According to a mean-field microkinetic model on RPBE//rev-vdW-DF2 (worse than guessing on published processes), thermal ALD of NiSi₂ on Si-terminated NiSi₂(111) using Ni(CH₂CHCH₂)₂ and then SiH₃N(CH₃)₂ (doses: 10 Pa for 2 s then 100 Pa for 10 s, with 5 s purges) (remark: this model missed its lab check; growth from the precursor alone may be false; the model has no sink for the precursor's carbon, so any that stays limits growth; saturation is unsure, as dense layers rebuild the surface; unlimited, CVD-like growth from an endless supply of gas, off the film's composition) has a net Ni GPC at 400 °C of 1200 atoms/nm² and a net Si GPC at 400 °C of 0.00 atoms/nm².